Fr₂TcCl₆ (Fm3̄m)
functional: r2SCAN+rVV10
net magnetization: 0.00 μ_B/atom

MnCu₄Au₅ (P4/mmm)
functional: r2SCAN
net magnetization: 0.44 μ_B/atom